Computed values

PET-OMat-S (machine-learned potential) gives a (001)-oriented cubic platinum dibismuthide surface (slab thickness = 10.3 Å) an E_surf of 0.35 J m⁻².
r2SCAN predicts that the neutral Ti vacancy (V_Ti) in tetragonal Be₁₂Ti (supercell size: 52 atoms, chemical potential limit: Be-rich) has a formation enthalpy of 2.43 eV.